Simulation summary

We ran BEEF-vdW, on RPBE's structures on the (201) surface plane of HfTa2N4 in #12 (slab: large) and found that its E_ads(O) from BEEF-vdW is -0.86 eV.
When the (311) surface plane of MnIr2 in #65 (slab: large) is calculated with BEEF-vdW, on RPBE's structures, the E_ads(O) from BEEF-vdW is -0.31 eV.
We ran BEEF-vdW, on RPBE's structures on the (10-11) surface plane of hexagonal TaB2 and found that its E_ads(O) from BEEF-vdW is -1.49 eV.
We ran BEEF-vdW, on RPBE's structures on the (100) surface of GaMoO2 in P2/c (remark: relaxed again to a volume 12% larger than its try's) and found that its E_ads(O) from BEEF-vdW is -0.35 eV.
When the (001) surface plane of ScZr4N5 in #87 is calculated with BEEF-vdW, on RPBE's structures, the E_ads(O) from BEEF-vdW is -1.00 eV.
When the (001) surface plane of Sc4CSb2 in #139 is calculated with BEEF-vdW, on RPBE's structures, the E_ads(O) from BEEF-vdW is -0.98 eV.
When the (010) surface plane of TaW in #65 is calculated with BEEF-vdW, on RPBE's structures, the E_ads(O) from BEEF-vdW is -2.16 eV, the E_ads(N) from BEEF-vdW is -2.02 eV and the BEEF-vdW adsorption energy of N relative to that of O is 0.14 eV.
When the (110) surface plane of Pd3Te2 in #63 is calculated with BEEF-vdW, on RPBE's structures, the E_ads(O) from BEEF-vdW is 2.16 eV, the ΔE_CO* (BEEF-vdW) is -0.62 eV and the oxygen adsorption energy minus CO adsorption energy calculated with the BEEF-vdW functional is 2.78 eV.